DFT results

[mBJ] InGa3Sb4 (Pmm2): harmonic average of the effective mass of holes over crystal directions = 0.095 m0
[PBEsol] PdPtNi2GeSi (P4mm): DOS within ~0.4 eV of E_F = 0.215 states/eV per atom